Simulation summary

Calculations on a (100)-oriented rutile stannic oxide surface (t_film = 4.8 Å) with PBEsol yield a computed band gap of 1.83 eV. Experimentally, bulk SnO2 (rutile, P42/mnm) has a band gap of 3.5 eV.
Calculations on a (001)-oriented manganese disulfide surface (Pa-3) (t_film = 8.2 Å) with PBEsol (remark: doubtful) yield a mean distance to the nearest neighbour of 2.217 Å, a distance between the film's outermost nuclei of 6.893 Å and a shortest distance between two atoms of 2.200 Å.
Calculations on a neutral N self-interstitial in chalcopyrite magnesium silicon nitride (32-atom supercell, elemental reference states) with rSCAN (remark: doubtful: it includes the strain energy of another functional's geometry) yield a defect formation energy of 4.21 eV.
With PBE+D3, we obtain for the (100) surface of InGaAlAs3 (Imm2) (8.3 Å film) an electron affinity of 3.94 eV.